monoclinic La2RhAgIn (P2_1/m, monoclinic)
functional: r2SCAN
spectral reflectance R(λ) at 450 nm: 50 %
spectral reflectance R(λ) at 550 nm: 51 %
spectral reflectance R(λ) at 633 nm: 50 %
spectral reflectance R(λ) at 650 nm: 51 %